{"compound": "P63/mcm Ti5Si3(10-10) on F-43m ZnTe(110)", "method": "r²SCAN+rVV10", "remark": "this method failed a lab check: work of separation", "work of interfacial separation [J m⁻²]": 1.96}
{"compound": "TiN (001)/NaF (110)", "method": "r²SCAN+rVV10", "remark": "this method failed a lab check: a work of adhesion's change between two substrates", "work of separation (WoS) [J m⁻²]": 0.70, "effective work of adhesion min(W_sep, 2γ_metal) [J m⁻²]": 0.70, "θ_c [°]": 128}
{"compound": "ferroelectric orthorhombic HfO2 (100) deposited on trigonal SrZn2As2 (0001)", "method": "r²SCAN+rVV10 with HSE06 band edges", "valence band step from SrZn2As2 to HfO2 [eV]": -4.24, "conduction band step from SrZn2As2 to HfO2 [eV]": 0.71}
{"compound": "Pb in place of Ge or Si at the interface of Ge on Si(001)", "system": "1.69×10¹⁴ per cm²", "method": "r2SCAN", "total energy with the impurity replacing Si in the interior of Si minus that with it at the main interface site [eV]": 0.08, "substitutional dopant energy in the sixth silicon atomic layer from the interface, referenced to the primary interface site [eV]": 0.08, "relative energy (Si site in the 3rd Si atomic layer vs. main interface site) [eV]": 0.07, "energy on the substitutional site in the first atomic layer of Si relative to the main interface site [eV]": 0.03, "energy on the substitutional site in the first atomic layer of Ge relative to the main interface site [eV]": 0.07, "site energy when replacing a host atom in the second germanium atomic layer, with the main interface site taken as zero [eV]": 0.00}
{"compound": "Ni2In contact on GaN (000-1)", "method": "r²SCAN with HSE06 band edges", "remark": "this method failed its lab check", "n-type Schottky barrier [eV]": 1.93, "p-type Schottky barrier [eV]": 1.22}
{"compound": "BiI3/PtSTe vdW heterojunction", "method": "HSE06 with r²SCAN's spin-orbit shift", "theoretical band gap of PtSTe [eV]": 1.230, "theoretical band gap of BiI3 [eV]": 2.164}
{"compound": "hexagonal Ru (0001)/rhombohedral RhF3 (01-12) Schottky contact", "method": "r²SCAN+rVV10 with HSE06 band edges", "remark": "this method failed a lab check: a barrier's change between two metals on one substrate", "n-type Schottky barrier [eV]": 1.67, "p-type Schottky barrier [eV]": 1.53}
{"compound": "zinc-blende ZnTe (110) deposited on tetragonal InGaSb2 (100) [zincblende (110)], coincidence cell 2", "method": "HSE06", "remark": "not checked against measurements", "valence band step from InGaSb2 to ZnTe [eV]": -0.89, "conduction band step from InGaSb2 to ZnTe [eV]": 1.04}